According to DFT-r2SCAN, InPd2Li (I4/mmm, tetragonal) has an absorption of a small sphere in water (400 to 700 nm) of 27 μm²/μm³ and an absorption of a small sphere in water (700 to 1350 nm) of 4.0 μm²/μm³. At the r2SCAN+U level, Nb4Fe2BaO14 (P-1, triclinic) shows an electron mass (at 12° from b) of 12 m_e and an electron mass (at 17° from the normal to the ab plane) of 40 m_e. At the DFT-r2SCAN level, SnAu4Ag2 (Cmmm, orthorhombic) shows an interband ε2 (3 eV) of 6.6 and an interband ε2 (5 eV) of 4.2. According to r2SCAN+U, Co2BaF6 (P-31m, trigonal) has an elastic constant (C11) of 98.4 GPa, an elastic constant (C12) of 60.3 GPa, an elastic constant (C13) of 56.0 GPa, an elastic constant (C33) of 83.6 GPa, an elastic constant (C44) of 32.4 GPa and an elastic constant (C15) of 11.9 GPa. According to r2SCAN+rVV10, Cs2Se5 (C2/m, monoclinic) has a formation energy of -0.74 eV per atom. At the DFT-r2SCAN level, Zn2IrSr (R3m, rhombohedral) shows an absorption of a small sphere in water (400 to 700 nm) of 17 μm²/μm³ and an absorption of a small sphere in water (700 to 1350 nm) of 7.3 μm²/μm³. At the DFT-r2SCAN level, GaNiDy (Pnma, orthorhombic) shows an interband ε2 (0.5 eV) of 82, an interband ε2 (0.75 eV) of 62, an interband ε2 (1 eV) of 39, an interband ε2 (1.25 eV) of 23, an interband ε2 (1.5 eV) of 20 and an interband ε2 (2 eV) of 19. According to r2SCAN+U shifted to the HSE06 gap, MnCs4F6 (R-3c, rhombohedral) has an onset of direct absorption at 1 per μm of 5.41 eV, a theoretical onset above band gap of 0.87 eV, an onset of direct absorption at 10 per μm of 8.74 eV, a direct absorption at 589 nm of 0.00 per μm and an efficiency of an ideal solar cell 0.5 μm thick by direct absorption of 0.0 %. At the DFT-r2SCAN level, Sn3GaZn4Sr2 (P-4m2, tetragonal) shows a mean interband ε2 from 800 to 2500 nm of 17. According to DFT-r2SCAN, NbTaGe (Fmmm, orthorhombic) has a theoretical band gap with spin-orbit coupling of 0.00 eV. According to r2SCAN+rVV10, Bi4CaSr5 (C2/m, monoclinic) has a nearest neighbours (Sr–Bi) of 3.31 Å and a nearest neighbours (Ca–Bi) of 3.37 Å. At the DFT-r2SCAN level, Ag2H3F6 (C2/c, monoclinic) shows an electron density of states mass of 8.8 m_e, an effective density of conduction states at 300 K of 6.6e+20 per cm³, a distance to the next conduction band of its spin of 0.00 eV, a distance to the conduction bottom of the other spin of 3.15 eV, a hole mass of 9.0 m_e and a hole density of states mass of 8.0 m_e. At the DFT-r2SCAN level, TiCrAgS4 (P2, monoclinic) shows a log moment slope with log volume of 0.22 and a hydrostatic bulk modulus of 54.1 GPa. According to r2SCAN+rVV10, Cs4TcSiS6 (P1) has an electron mass (at 12° from [10−1]) of 7.8 m_e, an electron mass (at 14° from b) of 8.7 m_e and an electron mass (at 21° from [1−11]) of 18 m_e. According to DFT-r2SCAN, Hf6AuGa (Pm-3) has a permittivity at 633 nm (ε1) of -12 and a permittivity at 633 nm (ε2) of 30. At the DFT-r2SCAN level, Sr3H5Br (Cmcm, orthorhombic) shows a r2SCAN gap without the coupling of 2.92 eV. According to r2SCAN+U, RhFeSr3O6 (R-3c, rhombohedral) has a formation energy of -2.41 eV per atom. According to DFT-r2SCAN, HfSe (P-6m2, hexagonal) (remark: metallic, and in good metals electrons carry most of the heat) has a bulk over shear modulus of 1.65, a longitudinal sound speed of 4.72 km/s, a transverse sound speed of 2.74 km/s, a mean sound speed of 3.04 km/s, a Debye temperature of 337 K and a minimum lattice thermal conductivity of 0.79 W/(m K). At the r2SCAN+rVV10 level, Pb2Sb2S5 (Pnma) shows a nearest neighbours (Sb–S) of 2.41 Å and a nearest neighbours (Pb–S) of 2.80 Å. At the r2SCAN shifted to the HSE06 gap level, NH4ScAs2O7 (P21/c, monoclinic) shows an onset of direct absorption at 1 per μm of 6.45 eV, a theoretical onset above band gap of 0.56 eV, an onset of direct absorption at 10 per μm of 6.82 eV, a direct absorption at 589 nm of 0.00 per μm and an efficiency of an ideal solar cell 0.5 μm thick by direct absorption of 0.0 %. According to r2SCAN+rVV10 shifted to the HSE06 gap, C16H21NOTi (P-1, triclinic) has an onset of direct absorption at 1 per μm of 3.62 eV, a theoretical onset above band gap of 0.08 eV, an onset of direct absorption at 10 per μm of 3.88 eV, a direct absorption at 589 nm of 0.00 per μm and an efficiency of an ideal solar cell 0.5 μm thick by direct absorption of 0.8 %. According to DFT-r2SCAN, Al2GeO4F2 (Pnma) has an elastic constant (C44) of 109 GPa, an elastic constant (C55) of 101 GPa and an elastic constant (C66) of 93.8 GPa. According to DFT-r2SCAN, AlV4C2P (P-6m2, hexagonal) has a unscreened plasma energy of free electrons of 3.07 eV, a least unscreened plasma energy over polarisations of 1.70 eV, a lowest plasmon of 21.87 eV, a sunlight absorbed by an opaque piece of 46 %, a daylight through a 10 nm film of 23 % and a width of hyperbolic range of 0.00 eV. According to r2SCAN+rVV10 shifted to the HSE06 gap, C22H26Cl2N6Pd (P-1, triclinic) has a refractive index at 589 nm (at 33° from a) of 1.64, a refractive index at 589 nm (at 17° from c) of 1.89 and a refractive index at 589 nm (at 34° from b) of 1.99.